Task: estimate the PBEsol on rescaled r²SCAN geometries result for Br bound to the Si vacancy in IrSi in Pnma (Br with 6 Ir and 4 Si neighbors) (remark: not checked against measurements; the lowest interstitial has a host atom off its site, which may take a high barrier to reach; the small cell strains the interstitial, raising its energy).
Answer: Eb of interstitial Br to the vacancy (no ZPE, Eb > 0 for attraction) 5.31 eV and zero-point-corrected vacancy binding energy E_bind of interstitial Br (ZPE from r2SCAN, positive when binding is favorable) 5.31 eV

Q: What does r²SCAN+rVV10 on rescaled r²SCAN geometries give for Br trapped at a vacancy of Si in Mo3Si in Pm-3n (Br next to 12 Mo) (remark: not checked against measurements; the small cell strains the interstitial, raising its energy)?
A: The Eb of interstitial Br to the vacancy (no ZPE, Eb > 0 for attraction) is 8.41 eV and the zero-point-corrected vacancy binding energy E_bind of interstitial Br (ZPE from r2SCAN, positive when binding is favorable) is 8.44 eV.

Task: estimate the PBEsol on rescaled r²SCAN geometries result for Br bound to the Ti vacancy in TiSi2 in Cmcm (nearest neighbors of Br: 8 Si) (remark: not checked against measurements; the lowest interstitial has a host atom off its site, which may take a high barrier to reach).
Answer: Eb of interstitial Br to the vacancy (no ZPE, Eb > 0 for attraction) 3.54 eV and zero-point-corrected vacancy binding energy E_bind of interstitial Br (ZPE from r2SCAN, positive when binding is favorable) 3.54 eV